DFT results

Task: estimate the DFT-PBEsol result for Ti₂Ta (P6/mmm).
Answer: isochoric thermal pressure coefficient γV at room temperature calculated with PBEsol 3.61 MPa/K

Q: What does DFT-r2SCAN give for Mo₃Rh (Pm3̄n)?
A: The E_f is 0.01 eV/atom.

Q: What does Boltzmann equation in PET-MAD, on a structure that the potential relaxed and DFT didn't give for tetragonal barium tungstate (temperature: 300)?
A: The isotropic average of the lattice thermal conductivity κl at room temperature from MLP-based BTE calculations is 2.43 W m-1 K-1, the phonon thermal conductivity in the direction of highest conductivity at room temperature from Boltzmann transport calculations with an ML potential is 2.66 W m-1 K-1, the lattice contribution to the thermal conductivity at room temperature, minimized over direction (Boltzmann equation, ML interatomic potential) is 1.97 W m-1 K-1, the ratio of maximum to minimum directional lattice thermal conductivity at room temperature from the Boltzmann transport equation with a machine learning interatomic potential is 1.35, the Tr(κL)/3 of the isotope-pure crystal at room temperature from the phonon Boltzmann equation with an ML interatomic potential is 2.44 W m-1 K-1 and the mean relative phonon linewidth at room temperature (BTE, machine-learning potential) is 2.7 %.
Experiment gives BaWO4 (I41/a) a thermal conductivity of 3 W/(m K) (tetragonal).

Task: estimate the DFT-HSE06 result for BS₂ (boron disulfide) (Cm).
Answer: calculated minimum direct energy gap 3.36 eV

Task: estimate the DFT-r2SCAN result for K₂ZnSnSe₄ (I4̄2m).
Answer: ρ 4.35 g/cm³, formation energy ΔEcp relative to the most competing phases -1 meV atom⁻¹ and E_coh 3.07 eV/atom

Q: What does DFT-PBE give for NaCu₂P₂ (I4/mmm)?
A: The E_f is -0.31 eV/atom.

Q: What does PBEsol, Reuss's bound at 300 K give for Co₃OsSb₁₂ (R3̄)?
A: The BR (300 K, PBEsol) is 94.8 GPa.

Q: What does r²SCAN+rVV10 give for KTh₂Te₆ (Amm2)?
A: The ρ is 6.57 g/cm³, the formation energy ΔEcp relative to the most competing phases is -33 meV atom⁻¹, the E_coh is 4.49 eV/atom and the electronic density of states at the Fermi level N(EF) is 0.09 per eV per atom.

Task: estimate the DFT-r2SCAN result for BaMg4Ge3 (P4/mmm).
Answer: transport spin polarization (negative if minority spins dominate) 0.0 %, minimum plasma energy ħω_p over all directions 1.01 eV, maximum plasma frequency over all directions 1.08 eV, ρλ figure of merit 174.9 10⁻¹⁶ Ω m², (ρλ)_min (best transport axis) 167.3 10⁻¹⁶ Ω m² and ρ × λ (worst-case axis) 192.2 10⁻¹⁶ Ω m²

Q: What does PBEsol, Reuss's bound at 300 K give for DyRh₂Sn (I4/mmm)?
A: The BR (300 K, PBEsol) is 149.2 GPa.

Task: estimate the Boltzmann equation in r²SCAN+rVV10 result for ordered Sr₀.₅Ca₀.₅Al₂As₂ (P3̄m1) (temperature: 300, grain: 50).
Answer: Tr(κL)/3 at room temperature from DFT (r2SCAN) and the Boltzmann transport equation 10.63 W m-1 K-1, smallest principal value of the lattice thermal conductivity tensor at room temperature from the Boltzmann transport equation with r²SCAN 7.20 W m-1 K-1, lattice thermal conductivity anisotropy ratio κ_max/κ_min at room temperature (BTE, r2SCAN) 1.71, mean relative phonon linewidth at room temperature (BTE, r2SCAN) 0.7 %, off-diagonal fraction κOD/κL at room temperature (BTE, r2SCAN) 1 % and κL (r2SCAN+vdW, 300 K, grain size 50 nm) 5.2 W m-1 K-1

Task: estimate the r²SCAN+rVV10 result for RbTl₂Cr₃O₁₂ (C2/m).
Answer: ρ 4.80 g/cm³, formation energy ΔEcp relative to the most competing phases 6 meV atom⁻¹ and E_coh 4.48 eV/atom